We ran r2SCAN+rVV10 on one Rh atom on free-standing pristine monolayer 1H-MoSe2 (at the transition state for passing through) and found that its E_def of the sheet is 5.40 eV.
We ran r2SCAN+rVV10//rev-vdW-DF2 on the reaction SiHF3* → SiF3* + H* on Si/Ti-terminated C54-TiSi2(131) (axes a < b < c) (remark: not checked against measurements) and found that its reaction energy at infinite separation of the adsorbed species is -0.29 eV.
We ran r2SCAN on copper at a substitutional site (CuSi) in silicon-I (in its lowest form at each charge) (remark: the spin is unsure) and found that its (-1/-2) CTL above the VBM is 0.76 eV, its ∂(ε(-1/-2) − E_VBM)/∂P is 3 meV/GPa and its pressure coefficient of the (-1/-2) transition level relative to the conduction band, as depth below the CBM is -20 meV/GPa. When Si (Fd-3m) is measured, the defect level below the conduction band is 0.16 eV (for Cu, double acceptor, substitutional).
We ran PBEsol ΔSCF on r2SCAN+rVV10 geometries on a C atom (bonded to 3 F and C; C-F 1.34 Å, C-C 1.52 Å) of gaseous hexafluoroacetylacetone (enol) (Hhfac) (isolated molecule) and found that its vacuum-referenced C 1s core-level binding energy calibrated against one experimental peak is 298.89 eV and its shift in C 1s core ionisation energy relative to carbon attached to 4 H in CH4 gas is 8.05 eV.
We ran HSE06 on r2SCAN geometries on an O atom (bonded to 1 In and 2 Ga; 3.10 Å from the defect) at interstitial H (charge +1; as a hydroxyl; nearest metals Ga at 2.4 Å, In at 2.7 Å, Ga at 3.3 Å, Zn at 3.5 Å and Ga at 3.7 Å) in low-density a-InGaZnO4 (ρ = 4.75 g/cm³) (remark: such values missed their lab check; a learned potential made the glass) and found that its ¹⁷O C_Q is 3.94 MHz.
When the gas-phase dissociation TaMeCl3 → TaMeCl2 + Cl is calculated with PBE0-D3(BJ)//ωB97X-D3(BJ) (remark: not checked against measurements; a ground state's spin is unsure), the D_0 is 4.62 eV.
When AlCl3 adsorbed on InP(100)-(2×2), ending in P dimers with one H each (coverage 0.72 per nm², intact) is calculated with r2SCAN+rVV10, the shortest bond from adsorbate Al to surface P is 2.39 Å and the largest Δr(Al–Cl) upon adsorption is 0.099 Å.
We ran HSE06 ΔSCF on r2SCAN+rVV10 geometries on a C atom (in C6H17N2OZr; bonded to 3 H and N; C-N 1.45 Å) of the adsorbed product of the step O-Zr(NEtMe)3* + H2O → O-Zr(NEtMe)2(OH)* + HNEtMe (earlier: Zr(NEtMe)4 binds at O-H and loses NEtMe as HNEtMe) on α-cristobalite SiO2(101) with 4.9 Q³ silanols/nm² (coverage 0.61 per nm²) (remark: not checked against measurements; the product may have lower forms) and found that its C 1s photoemission binding-energy shift ΔE_b from the C site bonded to 3 H and N in an isolated TEMAZr molecule is 0.40 eV.
When the reaction Ni(Me-amd)* → Ni(CH3NC(CH3)NCH2)* + H* on Ni(111) (Me-amd: N,N'-dimethylacetamidinate) is calculated with harmonic transition-state theory on optB88-vdW//rev-vdW-DF2 (remark: the same calculation in rev-vdW-DF2 missed its lab check on barriers), the log10 of the forward rate coefficient in s⁻¹ at 200 °C is 6.6, the log10 of the forward rate coefficient in s⁻¹ at 300 °C is 7.7, the log10 of the forward rate coefficient in s⁻¹ at 400 °C is 8.6 and the log10 of the reverse reaction rate per site in s⁻¹ at unit coverages and 300 °C is 5.7.
We ran RPBE on r2SCAN+rVV10 geometries on t-KNbO3(001) (space group P4mm) between Ru-terminated RuAl(001) electrodes in short circuit (17 cation planes thick, ending in KO, CsCl-type RuAl strained to fit the film, abrupt single-domain model) (remark: not checked against measurements; the electrode is strained by up to 5.8%; sensitive to the k-mesh; carriers spilled into the film in r2SCAN+rVV10, so barriers and fields reflect a pinned band edge, not the interface) and found that its out-of-plane internal field E_int in the film (positive if parallel to the polarization) is -1.2 MV/cm.
When Cl atom transfer from adsorbed SiCl2CH3 to the Si-terminated (112) surface of tetragonal MoSi2, leaving SiClCH3* is calculated with rev-vdW-DF2 (remark: this method missed its lab check; no saddle, as the path falls straight to the products), the energy of the highest point on the proposed path relative to the adsorbed reactant is 0.37 eV.
We ran ωB97M-V//ωB97X-D3(BJ) on the gas-phase dissociative ionization e⁻ + TMCTS → C4H15O4Si4⁺ (SMILES C[Si]1O[SiH](C)O[SiH](C)O[SiH](C)O1) + H + 2 e⁻ (parent molecule: 2,4,6,8-tetramethylcyclotetrasiloxane) (remark: not checked against measurements) and found that its 0 K thermochemical threshold energy is 9.73 eV.
When tetrakis(dimethylamido)hafnium adsorbed on a full inhibitor layer of diethyl sulfide (bound by Et2S → C4H9S* + ½ H2; 2.7 per nm²), less one molecule per cell, on clean copper (111) surface (1.48 nm² cell) is calculated with transition-state theory on optB88-vdW//r2SCAN+rVV10 (remark: not checked against measurements; with estimated vibrations), the Arrhenius activation energy for molecular desorption (250 °C) is 1.08 eV, the log10 of the rate coefficient for molecular desorption in s⁻¹ at 150 °C is 6.2, the log10 of the rate coefficient for molecular desorption in s⁻¹ at 250 °C is 8.7 and the log10 of the rate coefficient for molecular desorption in s⁻¹ at 350 °C is 10.4.
We ran r2SCAN on r2SCAN+rVV10 geometries on a surface Ru atom (bonded to 6 Al and 4 Ru, and to C of the adsorbate; 0.1 Å above the adsorbate-free surface's top heavy atom; one of 2 alike) beside intact adsorbed RuCp2 on bare RuAl(110) (coverage 1.00 per nm²) (remark: at best metastable, as a reacted form is lower) and found that its ground-state Bader charge of Ru is -1.63 e and its Q_Bader of Ru (final state, incl. core-hole charge) is -1.47 e.
We ran transition-state theory on rev-vdW-DF2//r2SCAN+rVV10 on the reaction [C4H9S]* + RuCp2 → C5H5* + [C4H9S]Ru(C5H5) (RuCp2 = bis(cyclopentadienyl)ruthenium) at a full inhibitor layer of butanethiol (bound by BuSH → C4H9S* + ½ H2; 5.6 per nm²) on clean TiN(100) (1.78 nm² cell, gas at 10 Pa) (remark: not checked against measurements; from a constrained structure, not a true saddle; the reference layer relaxed to a lower form; with estimated vibrations) and found that its log k (base 10, k in s⁻¹) for the surface reaction from the adsorbed state at 250 °C is -55.5.
We ran rev-vdW-DF2 on the reaction cyclo[CH(SiCl2)CHCHCHCH]* → (Cp)* + SiCl2* on Si-terminated NiSi2(111) (remark: not checked against measurements) and found that its reaction energy at infinite separation of the adsorbed species is 0.69 eV.
We ran rev-vdW-DF2 on solid Hf(C15H27NSi)(C5H5)(Me) (C15H27NSi has SMILES Cc1c(C)c(C)[c-]([Si](C)(C)[N-]C(C)(C)C)c1C) (molecular crystal, space group Pna21, 4 formula units per primitive cell, hypothetical packing copied from the Zr analogue, an ordered model of a disordered crystal) and found that its ⟨Hf–N⟩ is 2.123 Å, its ⟨Hf–C⟩ is 2.505 Å, its closest intermolecular C···H contact is 2.61 Å, its shortest nonbonded C...C distance between molecules is 3.32 Å and its shortest nonbonded H...H distance between molecules is 2.19 Å.
We ran scalar-relativistic r2SCAN on an isolated pair of neutral Li and Mn atoms (lowest electronic state found, spin-unrestricted) and found that its twice the total spin projection (2S_z) at 0.3 Å is 2, its twice the total spin projection (2S_z) at 0.35 Å is 2, its twice the total spin projection (2S_z) at 0.4 Å is 2, its twice the total spin projection (2S_z) at 1 Å is 2 and its twice the total spin projection (2S_z) at 1.3 Å is 4.
We ran r2SCAN+rVV10 on the ligand transfer F* + AlCl(CH3)2 → CH3* + AlFCl(CH3), which hands CH3 to a top In atom (originally bonded to 6 F) on InF3(01-12) (1.17 nm² cell) and found that its bond distance of the new C–In bond in the final state is 2.14 Å.
We ran r2SCAN on layered hexagonal (held flat) AlN with Er on 33.3% of the cation sites (stress-free, one quasi-random Al32Er16N48 cell) (remark: not checked against measurements) and found that its ΔE vs. wurtzite (B4) is 209.7 meV per formula unit.
We ran r2SCAN+rVV10 on (Y, W) co-doped monoclinic Hf0.5Zr0.5O2 (P21/c) with 12.5% Y and 6.25% W on the cation sites (stress-free, one quasi-random Hf13Zr13Y4W2O64 cell) and found that its mean static relative permittivity at constant strain is 19.6, its lowest principal static dielectric constant at constant strain is 15.6, its intermediate principal value of the clamped static dielectric tensor is 20.7 and its largest principal static dielectric constant at fixed strain is 22.4.
When an In vacancy with added 3 H near the interface of amorphous HfO2 on amorphous In3GaZn2O8 (3.2 Å into the amorphous In3GaZn2O8 from interface 1) is calculated with HSE06 (remark: one site in one model; not checked against measurements), the E_b (positive = bound) vs. 3 isolated interstitial H atoms 6.3 Å into a-In3GaZn2O8, E_F at midgap of a-In3GaZn2O8 is 1.31 eV and the dissociation energy into 3 separate interstitial H atoms 6.3 Å into amorphous In3GaZn2O8 (positive if bound), Fermi level at the conduction band minimum of amorphous In3GaZn2O8 is 2.52 eV.
When atomic carbon incorporated interstitially just below the (0001)-oriented Ru surface (1.7 C atoms/nm², most stable site up to 2.15 Å deep) is calculated with rev-vdW-DF2, the lowest of the three vibrational frequencies of C (host atoms fixed) is 525 cm^-1, the median of the three carbon vibration frequencies in the rigid-lattice approximation is 574 cm^-1 and the highest of the three C normal-mode frequencies in a rigid host is 576 cm^-1.
When Be-alloyed rock-salt MgO containing 1 Be in place of Mg per 16 formula units (stress-free) is calculated with LDA (remark: not checked against measurements), the energy with respect to 0.937 rock-salt MgO + 0.063 wurtzite BeO is 104.1 meV per formula unit.
When the reaction OH* + AcOH → OAc* + H2O (AcOH = acetic acid) on a-Al2O3 slab with 7.2 surface OH per nm² (1.11 nm² cell) is calculated with r2SCAN+rVV10 (remark: one patch of a glass that a learned potential made; the slab has a lower form), the Bader charge on the reacting Al atom in the transition state is 2.59 e and the Bader charge on the reacting H atom in the transition state is 0.65 e.
When the reaction MoOCl4 → MoOCl3* + Cl* at a full inhibitor layer of butylphosphonic acid (bound by BuPO3H2 → PC4H10O3* + ½ H2; 5.9 per nm²) on clean molybdenum (110) surface (1.54 nm² cell) is calculated with optB88-vdW//r2SCAN+rVV10 (remark: not checked against measurements; from a constrained structure, not a true saddle), the ΔE_TS (vs. separated reactants) is 5.46 eV.
We ran ωB97X-D3(BJ) on gaseous BCl2Br (name: bromodichloroborane) and found that its harmonic wavenumber of normal mode 1 of 6 in order of increasing frequency is 210 cm^-1, its harmonic wavenumber of normal mode 2 of 6 in order of increasing frequency is 224 cm^-1, its harmonic wavenumber of normal mode 3 of 6 in order of increasing frequency is 419 cm^-1, its harmonic wavenumber of normal mode 4 of 6 in order of increasing frequency is 437 cm^-1, its harmonic wavenumber of normal mode 5 of 6 in order of increasing frequency is 913 cm^-1 and its harmonic wavenumber of normal mode 6 of 6 in order of increasing frequency is 988 cm^-1.
We ran RPBE on r2SCAN geometries on Ca substituting for W at the (112) coherent twin boundary in cubic tungsten (space group Im-3m, no. 229) (remark: not checked against measurements; the reference site may not be converged) and found that its segregation energy at the site closest to the fault plane (negative = bound) is -0.139 eV and its segregation energy at the lowest-energy site near the fault (negative = bound) is -0.257 eV.
When the gas-phase dissociation AsCl2(OtBu)⁻ → AsCl2 + OtBu⁻ is calculated with ωB97M-V//ωB97X-D3(BJ) (remark: not checked against measurements), the dissociation energy (T = 0 K) is 2.80 eV.
We ran HSE06 on r2SCAN+rVV10 geometries on polar orthorhombic HfO2 with Si substituting for 6.25% of the cations ((111) film at +2% biaxial strain, one quasi-random Hf30Si2O64 cell, lowest unconstrained path found for polarization reversal in 32 formula units) (remark: the polar phase is strongly distorted) and found that its calculated band gap (at the transition state) is 6.09 eV.
When an O atom (bonded to 3 Ga at 1.86 to 1.98 Å) in amorphous Ga2O3 (defect-free, quenched sample 4) is calculated with r2SCAN (remark: such values missed their lab check; a learned potential made the glass), the ¹⁷O C_Q is 3.94 MHz and the EFG asymmetry parameter η is 0.80.
When ferroelectric t-PbZr0.5Ti0.5O3(001) (P4mm) between (001)-oriented aluminum plates with no voltage across them (17 cation planes thick, ending in (Zr,Ti)O2, ordered alloy, fcc Al strained to fit the film, abrupt single-domain model, at the interface that the polarization points away from) is calculated with r2SCAN+rVV10 (remark: not checked against measurements), the areal density of contacts between oxygen in the film and aluminum in the electrode is 12.6 per nm², the shortest distance from a film oxygen atom to an electrode aluminum atom is 1.85 Å, the average O(film)–Al(electrode) bond length is 1.85 Å, the areal density of contacts between zirconium in the film and aluminum in the electrode is 12.6 per nm², the shortest distance from a film zirconium atom to an electrode aluminum atom is 3.06 Å and the average Zr(film)–Al(electrode) bond length is 3.06 Å.